Simulation summary

Q: What does r2SCAN molecular dynamics give for the recoil ejection of Mo from the surface of initially adsorbate-free Mo(100) slab with N added at an areal density of 7.6 nm⁻² (Mo kicked along the outward surface normal with 7.991 eV, bonded by 9 Mo-Mo and 4 Mo-N bonds, 0.35 Å beneath the topmost atom, 0.79 nm² supercell, T = 0 K, single trajectory)?
A: The rise of the Mo (at 155.66 fs) is 3.52 Å and the rise of the Mo (at 197.76 fs) is 4.01 Å.

Q: What does RPBE//rev-vdW-DF2 give for Ru(CH₃CH(CH₂)CH₃)Cl₃(ads) → Ru(CH₃C(CH₂)CH₃)Cl₃(ads) + H(ads) on RuAl(110) (Al/Ru-terminated) (remark: close to its periodic image, so may depend on the cell's size)?
A: The activation barrier from the adsorbed reactant is 0.86 eV.

Task: estimate the HSE06 on r2SCAN geometries result for an O atom (bonded to 3 In at 2.03 to 2.10 Å) in a-InZnO (In:Zn = 1:3) (quenched structure 7, no defects) (remark: such values missed their lab check; a learned potential made the glass).
Answer: quadrupole coupling C_Q of ¹⁷O 4.12 MHz

Task: estimate the ωB97M-V/SMD//B3LYP-D4 result for the splitting of Sn(OH)₂F-OSn(OH)₃ (SnO₂ model cluster) at the Sn–O bond by H₂O₂ (its O–O bond remaining unbroken) under aqueous conditions (explicit solvation by 3 further H2O, 1 mol dm⁻³ etchant, mechanism in which the metal first coordinates the new ligand) (remark: this method missed its lab check; includes the metal's uptake of water; the metal may hold too few waters; forms with a further bridge, which can be much lower, were left out).
Answer: Gibbs energy of the product complex relative to the separated reactants (25 °C) -64.2 kJ/mol

Q: What does RPBE//r2SCAN+rVV10 give for the etch reaction ZnF2(s) + Hacnac(g) → ZnF(acnac)(g) + HF(g) (acnac = 4-iminopent-2-en-2-olate) of ZnF₂ (bulk) in P42/mnm (remark: only r2SCAN+rVV10 has a lab check's verdict)?
A: The overall reaction energy per atom removed is 0.96 eV.

Q: What does ωB97M-V//ωB97X-D3(BJ) give for the gas-phase ligand exchange SiH2Cl2 + Si(CH3)3(N(CH3)2) → SiHCl2N(CH3)2 + SiH(CH3)3?
A: The Eckart tunneling factor at the highest transition state (100 °C) is 1, the Eckart tunneling factor at the highest transition state (200 °C) is 1, the Eckart tunneling factor at the highest transition state (300 °C) is 1 and the Eckart tunneling factor at the highest transition state (400 °C) is 1.

Task: estimate the DFT-r2SCAN result for interstitial H in amorphous In-Ta oxide (In:Ta = 5:1) (charge +1, as a hydroxyl whose O is bonded to In at 2.17 Å, In at 2.18 Å, In at 2.26 Å, with the next O 1.72 Å from H) (remark: a learned potential made the glass; this method's wavenumbers just missed their lab check).
Answer: harmonic O-H stretch wavenumber 3426 cm-1, O-H bond length 0.979 Å and Bader charge of H 0.61 e

Q: What does DFT-r2SCAN give for the bound N–vacancy pair, with the vacancy on the V site, in hexagonal vanadium aluminum carbide in P6₃/mmc (remark: not checked against measurements)?
A: The log10 of the vacancies per host atom needed to trap half of the N (100 °C) is -3.0, the log10 of the vacancies per host atom needed to trap half of the N (400 °C) is -2.3 and the log10 of the vacancies per host atom needed to trap half of the N (800 °C) is -2.0.

Q: What does r2SCAN+rVV10 give for the band of the Si-N stretch of NH2 bonded to Ru and Si (mixed with the motion of the slab's own bonds; one mode per cell) at the reacting site after the step Ru(dmbd)(CO)3 → Ru(dmbd)(CO)2* + CO (dmbd = 2,3-dimethylbutadiene) on β-phase Si₃N₄ (0001) surface with areal densities of 6.0 NH₂/nm² and 6.0 NH/nm² (supercell cross-section 1.5 nm²) (remark: the product may have lower forms)?
A: The mean length of the stretching bonds is 1.780 Å, the Cartesian force constant between the bond's two atoms (along the bond) is 14.5 eV/Å² and the share of the named motion in the band is 75 %.

Q: What does PW6B95-D3(BJ)//ωB97X-D3(BJ) give for the gas-phase oxidative addition Ru(CH3)Cp(CO) + CH3CH2I → Ru(C2H5)(CH3)CpI(CO) (remark: the same calculation in ωB97M-V missed its lab check on activation energies; backside and radical paths weren't searched)?
A: The activation enthalpy at 298 K (from separated reactants, singlet path) is 30.5 kJ/mol.

Task: estimate the DFT-PBEsol result for the band of the symmetric C-H stretch of CH3 bonded to Si (3 modes per cell) at the reacting site before the step O-SiMe3* + BCl3 → O-BCl2* + SiMe3Cl (earlier: SiMe3(NMe2) binds at O-H and loses NMe2 as HNMe2) on α-cristobalite SiO₂(101) surface with 4.9 single silanol groups per nm² (supercell cross-section 1.6 nm²).
Answer: mean length of the stretching bonds 1.104 Å

Task: estimate the r2SCAN+rVV10 result for C₂H₄ adsorbed on Si₀.₅Ge₀.₅(100) with OH on the Si and H on the Ge of each dimer, on alternate sides of the row (molecular adsorption, coverage 0.82 nm⁻²) (remark: one random arrangement of the alloy; at best metastable, as a reacted form is lower in r2SCAN+rVV10).
Answer: deformation energy of the surface 0.02 eV, deformation energy of the adsorbate 0.00 eV, interaction energy of the deformed adsorbate and surface -0.34 eV, nonlocal dispersion term of the adsorption energy -0.13 eV, zero-point energy change on adsorption 0.03 eV and highest harmonic wavenumber of the adsorbate 3220 cm-1

Task: estimate the HSE06 ΔSCF on r2SCAN+rVV10 geometries result for an F atom (bonded to Ge of the surface; 0.7 Å above the adsorbate-free surface's top heavy atom) of reacted ClF3 (split into ClF (on H) and 2 × F (on Ge)) on Ge(100)-(2×1), with one H on each dimer atom (coverage 0.78 per nm²) (remark: other products may be lower).
Answer: core-level F 1s binding energy (from the vacuum level of the adsorbate-free surface, calibrated to one measured line) 689.02 eV

Task: estimate the DFT-HSE06 result for Al_{In}-Mo_{In} in cubic indium oxide (charge +2, spin 1/2, on the In site with 6 O at a mean 2.18 Å and the In site with 6 O at a mean 2.19 Å, about C1 symmetry, nucleus: In with 6 O at 2.11 to 2.28 Å, 3.38 Å from the atom with the most spin) (remark: the isotropic part lacks core polarization).
Answer: principal ¹¹⁵In hyperfine value (smallest in size) 210 MHz, principal ¹¹⁵In hyperfine value (middle in size) 210 MHz and principal ¹¹⁵In hyperfine value (largest in size) 226 MHz

Q: What does DFT-HSE06 give for Sn_{In}-V_{In} in monoclinic IGZO in P2/m (Ga and Zn ordered in rows, charge -1, spin 1/2, on the In site with 6 O at a mean 2.19 Å and the In site with 6 O at a mean 2.19 Å, about C1 symmetry, nucleus: In with 6 O at 2.11 to 2.27 Å, 3.98 Å from the atom with the most spin) (remark: the isotropic part lacks core polarization)?
A: The isotropic ¹¹⁵In hyperfine coupling a is -3.20 MHz and the axial ¹¹⁵In hyperfine coupling b (A∥ = a + 2b) is 0.25 MHz.

Q: What does r2SCAN ΔSCF on HSE06 geometries give for a Si atom (bonded to 3 O at 1.61 to 1.72 Å; 1.4 Å from the defect's centre; 6.5 Å into the amorphous SiO2 from the other interface) at an O vacancy (charge 0; 5.9 Å into the amorphous SiO2 from the interface) in a stack of amorphous Al₂O₃/amorphous SiO₂ heterostructure (remark: atoms' shifts narrowly missed their lab check; one small model of the interface; the frozen core made Si's shifts 12% too large in test molecules)?
A: The core-level Si 2p binding-energy shift (relative to the mean line inside the amorphous SiO2 without the defect) is -0.55 eV.

Task: estimate the DFT-r2SCAN result for Bi migration by the vacancy mechanism in Ti2N in P42/mnm (on Ti's site, paired with a vacancy of Ti).
Answer: magnetic moment of Bi (at the transition state) 0.02 μB, relaxation volume (at the transition state) 3.3 Å³, shortest Bi-Ti distance (at the transition state) 2.73 Å and shortest Bi-N distance (at the transition state) 2.75 Å

Task: estimate the DFT-HSE06 result for a Rh_{Ca} center in alpha-calcium fluoride.
Answer: distance from the Rh atom to its nearest neighbour, F (charge -1) 2.43 Å, displacement of the Rh atom from the lattice site (charge -1) 0.00 Å, distance from the Rh atom to its nearest neighbour, F (charge -2) 2.26 Å, displacement of the Rh atom from the lattice site (charge -2) 1.26 Å, distance from the Rh atom to its nearest neighbour, F (charge -3) 2.06 Å and displacement of the Rh atom from the lattice site (charge -3) 1.29 Å

Task: estimate the DFT-r2SCAN result for Al on Ga's site next to a vacancy of Ga in wurtzite GaN in P63mc (charge -2, C1 symmetry, atom: the defect's Al, with 4 N as neighbours).
Answer: single-atom (Einstein) wavenumber (stiffest axis, with all other atoms held) 521 cm-1, single-atom (Einstein) wavenumber (middle axis, with all other atoms held) 452 cm-1 and single-atom (Einstein) wavenumber (softest axis, with all other atoms held) 428 cm-1

Q: What does DFT-r2SCAN give for Cu_i at the 30° Sb-core Shockley partial in cubic aluminum antimonide in F-43m (Burgers vector 1/6⟨112⟩, line along ⟨110⟩, glide plane (111), core structure: glide set, with its core atoms paired along the line, one defect per 17.5 Å of line)?
A: The distance from Cu to its nearest atom (in the bulk, charge +1) is 2.62 Å and the Löwdin charge of Cu (in the bulk, charge +1) is 0.74 e.

Q: What does HSE06-D3(BJ)//r2SCAN+rVV10 give for the etch step (*Si)SiF3 + Cl(g) → *Si• + SiClF3(g) (Cl• breaking the last Si-Si back bond; once the site has reacted with 2 F2) on Si(100)-(2×1) surface with every surface dimer terminated by one F per atom (1.18 nm^2 surface supercell) (remark: not checked against measurements; without the halogen atom's spin-orbit coupling)?
A: The adsorption energy before reaction (negative if bound) is -0.12 eV and the reaction energy (from the separated reactants to the separated products) is -2.35 eV.

Q: What does DFT-PBEsol give for phosphorus atom replacing iridium at the Σ3 [1-10](111) symmetric tilt grain boundary in IrAl of CsCl type (solute coverage of one atom per 0.62 nm²) (remark: not checked against measurements; the fracture surfaces are metastable)?
A: The Rice-Wang change in the work of separation per solute atom (negative if embrittling) (solute left where the cleavage finds it) is -1.78 eV.

Task: estimate the PBEsol (partly with r2SCAN force constants) + T-matrix and Boltzmann transport result for a Na_{Ga} center in zinc-blende gallium antimonide in F-43m (charge state -2, off-site Na (interstitial–vacancy-like), free-carrier scattering neglected, defect concentration 1×10²⁰ cm⁻³) (remark: the same calculation in r2SCAN missed its lab check on dopants that give free carriers; the defect's scattering is probably a little low; from a small supercell, whose images affect the defect strongly; the host's gap nearly or wholly closes in this functional).
Answer: lattice thermal conductivity at 200 K 12.7 W/(m K), lattice thermal conductivity at 400 K 7.81 W/(m K) and lattice thermal conductivity at 600 K 5.71 W/(m K)

Q: What does PBEsol on r2SCAN geometries give for a single interstitial Bi atom in a-Ti₄₇N₃₃O₂₀ (seeded in the largest open-volume sites and relaxed, site-averaged) (remark: the same calculation in r2SCAN missed its lab check; a learned potential made the glass; other atoms move most in some hops; single hops understate the barrier to diffusion)?
A: The barrier of the easiest single hop is 2.33 eV and the solution energy at the easiest hop's saddle (against bulk Bi) is 3.98 eV.